First-principles data

Calculations on NiGeS (P213) with r2SCAN meta-GGA yield a volume of 15 Å³/atom.
With r2SCAN meta-GGA, we obtain for WB2O6 (C2) a volume of 12 Å³/atom.